First-principles data

- SrPtZn2Al [Imm2]: r2SCAN meta-GGA Pt 5d PDOS per atom integrated over occupied states 9.3, centroid of the occupied Pt 5d PDOS (E_F = 0) -3.47 eV, Zn 3d PDOS per atom integrated over occupied states 10, centroid of the occupied Zn 3d PDOS (E_F = 0) -7.44 eV, Al 3p PDOS per atom integrated over occupied states 2.8, centroid of the occupied Al 3p PDOS (E_F = 0) -2.94 eV